{"formula": "MgNaBO3", "sg": "C2/c, monoclinic", "case": "conduction electrons", "xc": "r2SCAN with spin–orbit coupling", "600 K Seebeck coefficient when doped to 1e+18 carriers per cubic centimeter [μV/K]": -489, "600 K Seebeck coefficient when doped to 1e+19 carriers per cubic centimeter [μV/K]": -294, "600 K Seebeck coefficient when doped to 1e+20 carriers per cubic centimeter [μV/K]": -121}
{"formula": "barium bismuth sulfide Ba2Bi2S5", "sg": "C2/m, monoclinic", "case": "conduction electrons", "xc": "HSE06 with spin–orbit coupling", "600 K Seebeck coefficient when doped to 1e+18 carriers per cubic centimeter [μV/K]": -586, "600 K Seebeck coefficient when doped to 1e+19 carriers per cubic centimeter [μV/K]": -390, "600 K Seebeck coefficient when doped to 1e+20 carriers per cubic centimeter [μV/K]": -215, "600 K Seebeck coefficient when doped to 1e+21 carriers per cubic centimeter [μV/K]": -82}
{"formula": "ordered Mg0.5Zn0.5Se", "sg": "P-4m2, tetragonal", "case": "conduction electrons", "xc": "r2SCAN with spin–orbit coupling", "600 K Seebeck coefficient when doped to 1e+18 carriers per cubic centimeter [μV/K]": -362, "600 K Seebeck coefficient when doped to 1e+19 carriers per cubic centimeter [μV/K]": -176, "600 K Seebeck coefficient when doped to 1e+20 carriers per cubic centimeter [μV/K]": -55}
{"formula": "bismuth indium telluride Bi3InTe6", "sg": "R3m, rhombohedral", "case": "conduction electrons", "xc": "HSE06 with spin–orbit coupling", "600 K Seebeck coefficient when doped to 1e+18 carriers per cubic centimeter [μV/K]": -46, "600 K Seebeck coefficient when doped to 1e+19 carriers per cubic centimeter [μV/K]": -81, "600 K Seebeck coefficient when doped to 1e+20 carriers per cubic centimeter [μV/K]": -94}
{"formula": "Ca3TeS2", "sg": "P-3m1, trigonal", "case": "p-type carriers", "xc": "HSE06 with spin–orbit coupling", "600 K Seebeck coefficient when doped to 1e+18 carriers per cubic centimeter [μV/K]": 527, "600 K Seebeck coefficient when doped to 1e+19 carriers per cubic centimeter [μV/K]": 330, "600 K Seebeck coefficient when doped to 1e+20 carriers per cubic centimeter [μV/K]": 144, "600 K Seebeck coefficient when doped to 1e+21 carriers per cubic centimeter [μV/K]": 40}
{"formula": "silinaite (NaLiSi2O5·2H2O)", "case": "p-type carriers", "xc": "r2SCAN with spin–orbit coupling", "600 K Seebeck coefficient when doped to 1e+18 carriers per cubic centimeter [μV/K]": 795, "600 K Seebeck coefficient when doped to 1e+19 carriers per cubic centimeter [μV/K]": 597, "600 K Seebeck coefficient when doped to 1e+20 carriers per cubic centimeter [μV/K]": 399, "600 K Seebeck coefficient when doped to 1e+21 carriers per cubic centimeter [μV/K]": 202}
{"formula": "Na2CsBO3", "sg": "Pmmn, orthorhombic", "case": "p-type carriers", "xc": "r2SCAN with spin–orbit coupling", "600 K Seebeck coefficient when doped to 1e+18 carriers per cubic centimeter [μV/K]": 806, "600 K Seebeck coefficient when doped to 1e+19 carriers per cubic centimeter [μV/K]": 608, "600 K Seebeck coefficient when doped to 1e+20 carriers per cubic centimeter [μV/K]": 410, "600 K Seebeck coefficient when doped to 1e+21 carriers per cubic centimeter [μV/K]": 213}
{"formula": "La3NS3", "sg": "Pnma, orthorhombic", "case": "p-type carriers", "xc": "HSE06 with spin–orbit coupling", "600 K Seebeck coefficient when doped to 1e+18 carriers per cubic centimeter [μV/K]": 724, "600 K Seebeck coefficient when doped to 1e+19 carriers per cubic centimeter [μV/K]": 526, "600 K Seebeck coefficient when doped to 1e+20 carriers per cubic centimeter [μV/K]": 328, "600 K Seebeck coefficient when doped to 1e+21 carriers per cubic centimeter [μV/K]": 139}
{"formula": "calcium gold fluoride CaAu2F12", "sg": "C2, monoclinic", "case": "conduction electrons", "xc": "r2SCAN with spin–orbit coupling", "remark": "The electrons are so heavy that they may hop rather than move in bands, which the calculation assumes", "600 K Seebeck coefficient when doped to 1e+18 carriers per cubic centimeter [μV/K]": -807, "600 K Seebeck coefficient when doped to 1e+19 carriers per cubic centimeter [μV/K]": -608, "600 K Seebeck coefficient when doped to 1e+20 carriers per cubic centimeter [μV/K]": -410, "600 K Seebeck coefficient when doped to 1e+21 carriers per cubic centimeter [μV/K]": -212}
{"formula": "fibrous red elemental phosphorus", "sg": "P-1, triclinic", "case": "conduction electrons", "xc": "HSE06 with spin–orbit coupling", "600 K Seebeck coefficient when doped to 1e+18 carriers per cubic centimeter [μV/K]": -689, "600 K Seebeck coefficient when doped to 1e+19 carriers per cubic centimeter [μV/K]": -491, "600 K Seebeck coefficient when doped to 1e+20 carriers per cubic centimeter [μV/K]": -294, "600 K Seebeck coefficient when doped to 1e+21 carriers per cubic centimeter [μV/K]": -104}
{"formula": "Tl2TeCl6", "sg": "Fm-3m", "case": "electrons", "xc": "HSE06 with spin–orbit coupling", "600 K Seebeck coefficient when doped to 1e+18 carriers per cubic centimeter [μV/K]": -648, "600 K Seebeck coefficient when doped to 1e+19 carriers per cubic centimeter [μV/K]": -450, "600 K Seebeck coefficient when doped to 1e+20 carriers per cubic centimeter [μV/K]": -257, "600 K Seebeck coefficient when doped to 1e+21 carriers per cubic centimeter [μV/K]": -91}
{"formula": "strontium gallium nitride Sr3Ga3N5", "sg": "P-1, triclinic", "case": "p-type carriers", "xc": "r2SCAN with spin–orbit coupling", "600 K Seebeck coefficient when doped to 1e+18 carriers per cubic centimeter [μV/K]": 698, "600 K Seebeck coefficient when doped to 1e+19 carriers per cubic centimeter [μV/K]": 500, "600 K Seebeck coefficient when doped to 1e+20 carriers per cubic centimeter [μV/K]": 304, "600 K Seebeck coefficient when doped to 1e+21 carriers per cubic centimeter [μV/K]": 126}
{"formula": "AlBaSiH", "sg": "P3m1, trigonal", "case": "conduction electrons", "xc": "r2SCAN with spin–orbit coupling", "remark": "The undoped crystal's own electrons and holes change the coefficient by 10 μV/K or more up to 10¹⁸ per cm³ at 900 K, and the second set's often at heavier doping and lower temperature too. Those values hang on the gap, and on giving electrons and holes the same relaxation time. r2SCAN usually makes a gap too narrow. HSE06 gives these bands a gap of 1.18 eV", "600 K Seebeck coefficient when doped to 1e+18 carriers per cubic centimeter [μV/K]": -628, "600 K Seebeck coefficient when doped to 1e+19 carriers per cubic centimeter [μV/K]": -430, "600 K Seebeck coefficient when doped to 1e+20 carriers per cubic centimeter [μV/K]": -235, "600 K Seebeck coefficient when doped to 1e+21 carriers per cubic centimeter [μV/K]": -73}
{"formula": "C16H6O8Pb2", "sg": "C2/m", "case": "electrons", "xc": "r2SCAN with spin–orbit coupling", "600 K Seebeck coefficient when doped to 1e+18 carriers per cubic centimeter [μV/K]": -640, "600 K Seebeck coefficient when doped to 1e+19 carriers per cubic centimeter [μV/K]": -442, "600 K Seebeck coefficient when doped to 1e+20 carriers per cubic centimeter [μV/K]": -248, "600 K Seebeck coefficient when doped to 1e+21 carriers per cubic centimeter [μV/K]": -89}
{"formula": "tin(IV) selenide", "sg": "Fd-3m, cubic", "case": "p-type carriers", "xc": "HSE06 with spin–orbit coupling", "600 K Seebeck coefficient when doped to 1e+18 carriers per cubic centimeter [μV/K]": 769, "600 K Seebeck coefficient when doped to 1e+19 carriers per cubic centimeter [μV/K]": 574, "600 K Seebeck coefficient when doped to 1e+20 carriers per cubic centimeter [μV/K]": 375, "600 K Seebeck coefficient when doped to 1e+21 carriers per cubic centimeter [μV/K]": 177}
{"formula": "ordered PtSe0.5S1.5", "sg": "C2/m, monoclinic", "case": "conduction electrons", "xc": "r2SCAN with spin–orbit coupling", "remark": "The undoped crystal's own electrons and holes change the coefficient by 10 μV/K or more up to 10¹⁸ per cm³ at 900 K, and the second set's often at heavier doping and lower temperature too. Those values hang on the gap, and on giving electrons and holes the same relaxation time. r2SCAN usually makes a gap too narrow. HSE06 gives these bands a gap of 1.45 eV", "600 K Seebeck coefficient when doped to 1e+18 carriers per cubic centimeter [μV/K]": -676, "600 K Seebeck coefficient when doped to 1e+19 carriers per cubic centimeter [μV/K]": -479, "600 K Seebeck coefficient when doped to 1e+20 carriers per cubic centimeter [μV/K]": -286, "600 K Seebeck coefficient when doped to 1e+21 carriers per cubic centimeter [μV/K]": -117}
{"formula": "Sr7H12Cl2", "sg": "P-6", "case": "electrons", "xc": "HSE06 with spin–orbit coupling", "600 K Seebeck coefficient when doped to 1e+18 carriers per cubic centimeter [μV/K]": -767, "600 K Seebeck coefficient when doped to 1e+19 carriers per cubic centimeter [μV/K]": -569, "600 K Seebeck coefficient when doped to 1e+20 carriers per cubic centimeter [μV/K]": -371, "600 K Seebeck coefficient when doped to 1e+21 carriers per cubic centimeter [μV/K]": -180}
{"formula": "strontium gallium fluoride SrGaF5", "sg": "C2/c, monoclinic", "case": "p-type carriers", "xc": "HSE06 with spin–orbit coupling", "remark": "The holes are so heavy that they may hop rather than move in bands, which the calculation assumes", "600 K Seebeck coefficient when doped to 1e+18 carriers per cubic centimeter [μV/K]": 874, "600 K Seebeck coefficient when doped to 1e+19 carriers per cubic centimeter [μV/K]": 675, "600 K Seebeck coefficient when doped to 1e+20 carriers per cubic centimeter [μV/K]": 477, "600 K Seebeck coefficient when doped to 1e+21 carriers per cubic centimeter [μV/K]": 279}
{"formula": "magnesium zirconium trioxide", "sg": "R3c, rhombohedral", "case": "p-type carriers", "xc": "HSE06 with spin–orbit coupling", "600 K Seebeck coefficient when doped to 1e+18 carriers per cubic centimeter [μV/K]": 895, "600 K Seebeck coefficient when doped to 1e+19 carriers per cubic centimeter [μV/K]": 696, "600 K Seebeck coefficient when doped to 1e+20 carriers per cubic centimeter [μV/K]": 498, "600 K Seebeck coefficient when doped to 1e+21 carriers per cubic centimeter [μV/K]": 299}
{"formula": "barium hafnium vanadium oxide BaHfV2O8", "sg": "P-3m1, trigonal", "case": "conduction electrons", "xc": "r2SCAN with spin–orbit coupling", "600 K Seebeck coefficient when doped to 1e+18 carriers per cubic centimeter [μV/K]": -681, "600 K Seebeck coefficient when doped to 1e+19 carriers per cubic centimeter [μV/K]": -484, "600 K Seebeck coefficient when doped to 1e+20 carriers per cubic centimeter [μV/K]": -292, "600 K Seebeck coefficient when doped to 1e+21 carriers per cubic centimeter [μV/K]": -131}
{"formula": "CsBa2Nb3O10", "sg": "P4/mmm", "case": "electrons", "xc": "r2SCAN with spin–orbit coupling", "600 K Seebeck coefficient when doped to 1e+18 carriers per cubic centimeter [μV/K]": -492, "600 K Seebeck coefficient when doped to 1e+19 carriers per cubic centimeter [μV/K]": -294, "600 K Seebeck coefficient when doped to 1e+20 carriers per cubic centimeter [μV/K]": -103}
{"formula": "NaLi3N4H8", "sg": "I-4, tetragonal", "case": "conduction electrons", "xc": "r2SCAN with spin–orbit coupling", "600 K Seebeck coefficient when doped to 1e+18 carriers per cubic centimeter [μV/K]": -508, "600 K Seebeck coefficient when doped to 1e+19 carriers per cubic centimeter [μV/K]": -312, "600 K Seebeck coefficient when doped to 1e+20 carriers per cubic centimeter [μV/K]": -135}
{"formula": "Al2SnO7B2", "sg": "R32, rhombohedral", "case": "conduction electrons", "xc": "r2SCAN with spin–orbit coupling", "600 K Seebeck coefficient when doped to 1e+18 carriers per cubic centimeter [μV/K]": -762, "600 K Seebeck coefficient when doped to 1e+19 carriers per cubic centimeter [μV/K]": -563, "600 K Seebeck coefficient when doped to 1e+20 carriers per cubic centimeter [μV/K]": -365, "600 K Seebeck coefficient when doped to 1e+21 carriers per cubic centimeter [μV/K]": -171}
{"formula": "BaLaCuO3", "sg": "Cmcm", "case": "holes", "xc": "r2SCAN with spin–orbit coupling", "600 K Seebeck coefficient when doped to 1e+18 carriers per cubic centimeter [μV/K]": 815, "600 K Seebeck coefficient when doped to 1e+19 carriers per cubic centimeter [μV/K]": 616, "600 K Seebeck coefficient when doped to 1e+20 carriers per cubic centimeter [μV/K]": 418, "600 K Seebeck coefficient when doped to 1e+21 carriers per cubic centimeter [μV/K]": 220}